DFT results

gas-phase reaction SbCl3(NH2Me) → SbCl3 + MeNH2; PBE0-D3(BJ); reactant Sb-N distance to the leaving group 2.594 Å; total Wiberg-Mayer bond index to the leaving ligand 0.24; relaxed stretching force constant of the bond being broken 34 N/m; Bader charge of the leaving ligand in the reactant 0.09 e; non-ZPE-corrected dissociation energy to fragments in their unrelaxed geometries 69 kJ mol⁻¹
gas-phase reaction SbCl2(NEt2) → SbCl2 + NEt2; PBE0-D3(BJ); reactant Sb-N distance to the leaving group 1.974 Å; total Wiberg-Mayer bond index to the leaving ligand 0.96; relaxed stretching force constant of the bond being broken 339 N/m; Bader charge of the leaving ligand in the reactant -0.45 e; non-ZPE-corrected dissociation energy to fragments in their unrelaxed geometries 256 kJ mol⁻¹
the gas-phase reaction Sb(NMe2)2 → Sb(NMe2) + NMe2; PBE0-D3(BJ); reactant Sb-N distance to the leaving group 2.022 Å; total Wiberg-Mayer bond index to the leaving ligand 0.93; relaxed stretching force constant of the bond being broken 253 N/m; Bader charge of the leaving ligand in the reactant -0.51 e; non-ZPE-corrected dissociation energy to fragments in their unrelaxed geometries 214 kJ mol⁻¹
gas-phase reaction SbCl2(NH2) → SbCl2 + NH2; PBE0-D3(BJ); reactant Sb-N distance to the leaving group 1.997 Å; total Wiberg-Mayer bond index to the leaving ligand 0.94; relaxed stretching force constant of the bond being broken 276 N/m; Bader charge of the leaving ligand in the reactant -0.48 e; non-ZPE-corrected dissociation energy to fragments in their unrelaxed geometries 292 kJ mol⁻¹